When Ta on Si's site in 3C-SiC [F-43m] (charge +1, no free-carrier scattering, 1e20 defects/cm³) is calculated with HSE06 (partly with r2SCAN force constants) + T-matrix and Boltzmann transport (remark: the same calculation in r2SCAN missed its lab check on dopants that give free carriers; the defect's scattering is probably a little low; from a small supercell, whose images affect the defect strongly), the average inverse relaxation time for phonon-defect scattering at 2 THz is 3.7 ns⁻¹, the average inverse relaxation time for phonon-defect scattering at 3 THz is 62 ns⁻¹, the average inverse relaxation time for phonon-defect scattering at 4 THz is 890 ns⁻¹, the average inverse relaxation time for phonon-defect scattering at 6 THz is 120 ns⁻¹, the average inverse relaxation time for phonon-defect scattering at 8 THz is 87 ns⁻¹ and the average inverse relaxation time for phonon-defect scattering at 12 THz is 72 ns⁻¹.

We ran HSE06 (partly with r2SCAN force constants) + T-matrix and Boltzmann transport on Mg at an interstitial site in wurtzite GaN [P6_3mc, no. 186] (charge +2, no free-carrier scattering, 1e20 defects/cm³) (remark: the same calculation in r2SCAN missed its lab check on dopants that give free carriers; the defect's scattering is probably a little low) and found that its average inverse relaxation time for phonon-defect scattering at 1 THz is 0.045 ns⁻¹, its average inverse relaxation time for phonon-defect scattering at 1.5 THz is 0.26 ns⁻¹, its average inverse relaxation time for phonon-defect scattering at 2 THz is 0.96 ns⁻¹, its average inverse relaxation time for phonon-defect scattering at 3 THz is 9.1 ns⁻¹, its average inverse relaxation time for phonon-defect scattering at 4 THz is 110 ns⁻¹ and its average inverse relaxation time for phonon-defect scattering at 6 THz is 110 ns⁻¹.

When a vanadium-on-In substitution in bixbyite In2O3 (C2-symmetric In site, charge +2, no free-carrier scattering, 1e20 defects/cm³) is calculated with PBEsol (partly with r2SCAN force constants) + T-matrix and Boltzmann transport (remark: the same calculation in r2SCAN missed its lab check on dopants that give free carriers; the defect's scattering is probably a little low), the average inverse relaxation time for phonon-defect scattering at 0.5 THz is 0.066 ns⁻¹, the average inverse relaxation time for phonon-defect scattering at 1 THz is 0.99 ns⁻¹, the average inverse relaxation time for phonon-defect scattering at 1.5 THz is 4.8 ns⁻¹, the average inverse relaxation time for phonon-defect scattering at 2 THz is 18 ns⁻¹, the average inverse relaxation time for phonon-defect scattering at 3 THz is 100 ns⁻¹ and the average inverse relaxation time for phonon-defect scattering at 4 THz is 100 ns⁻¹.

When a Sb-on-B substitution in cubic BAs (charge +2, no free-carrier scattering, 1e20 defects/cm³) is calculated with PBEsol (partly with r2SCAN force constants) + T-matrix and Boltzmann transport (remark: the same calculation in r2SCAN missed its lab check on dopants that give free carriers; from a small supercell, whose images affect the defect strongly), the average inverse relaxation time for phonon-defect scattering at 1.5 THz is 1.2 ns⁻¹, the average inverse relaxation time for phonon-defect scattering at 2 THz is 7.0 ns⁻¹, the average inverse relaxation time for phonon-defect scattering at 3 THz is 270 ns⁻¹, the average inverse relaxation time for phonon-defect scattering at 4 THz is 70 ns⁻¹, the average inverse relaxation time for phonon-defect scattering at 6 THz is 54 ns⁻¹ and the average inverse relaxation time for phonon-defect scattering at 8 THz is 36 ns⁻¹.

We ran PBEsol (partly with r2SCAN force constants) + T-matrix and Boltzmann transport on Mg on Be's site in wurtzite BeO [P63mc] (charge -2, no free-carrier scattering, 1e20 defects/cm³) (remark: the same calculation in r2SCAN missed its lab check on dopants that give free carriers; the defect's scattering is probably a little low) and found that its average inverse relaxation time for phonon-defect scattering at 3 THz is 55 ns⁻¹, its average inverse relaxation time for phonon-defect scattering at 4 THz is 360 ns⁻¹, its average inverse relaxation time for phonon-defect scattering at 6 THz is 190 ns⁻¹, its average inverse relaxation time for phonon-defect scattering at 8 THz is 270 ns⁻¹, its average inverse relaxation time for phonon-defect scattering at 12 THz is 230 ns⁻¹ and its average inverse relaxation time for phonon-defect scattering at 16 THz is 240 ns⁻¹.

We ran PBEsol (partly with r2SCAN force constants) + T-matrix and Boltzmann transport on a C-on-Ga substitution in zinc-blende GaSb (charge +1, no free-carrier scattering, 1e20 defects/cm³) (remark: the same calculation in r2SCAN missed its lab check on dopants that give free carriers; the defect's scattering is probably a little low; the host's gap nearly or wholly closes in this functional; sensitive to a small gap between the defect's levels) and found that its average inverse relaxation time for phonon-defect scattering at 0.5 THz is 0.032 ns⁻¹, its average inverse relaxation time for phonon-defect scattering at 1 THz is 1.3 ns⁻¹, its average inverse relaxation time for phonon-defect scattering at 1.5 THz is 33 ns⁻¹, its average inverse relaxation time for phonon-defect scattering at 2 THz is 69 ns⁻¹ and its average inverse relaxation time for phonon-defect scattering at 3 THz is 3.6 ns⁻¹.

We ran HSE06 (partly with r2SCAN force constants) + T-matrix and Boltzmann transport on a Ba-on-Ga substitution in zinc-blende GaAs (charge -1, Ba relaxed off the site, no free-carrier scattering, 1e20 defects/cm³) (remark: the same calculation in r2SCAN missed its lab check on dopants that give free carriers; the defect's scattering is probably a little low; from a small supercell, whose images affect the defect strongly; rough, as an atom is too loosely held to be harmonic) and found that its average inverse relaxation time for phonon-defect scattering at 0.5 THz is 2.5 ns⁻¹, its average inverse relaxation time for phonon-defect scattering at 1 THz is 15 ns⁻¹, its average inverse relaxation time for phonon-defect scattering at 1.5 THz is 110 ns⁻¹, its average inverse relaxation time for phonon-defect scattering at 2 THz is 110 ns⁻¹, its average inverse relaxation time for phonon-defect scattering at 3 THz is 77 ns⁻¹ and its average inverse relaxation time for phonon-defect scattering at 4 THz is 27 ns⁻¹.

When Ta on Ga's site in β-Ga2O3 [C2/m] (octahedral Ga site, charge +2, no free-carrier scattering, 1e20 defects/cm³) is calculated with PBEsol (partly with r2SCAN force constants) + T-matrix and Boltzmann transport (remark: the same calculation in r2SCAN missed its lab check on dopants that give free carriers; the defect's scattering is probably a little low; the longest shear waves are probably too slow), the average inverse relaxation time for phonon-defect scattering at 1 THz is 1.2 ns⁻¹.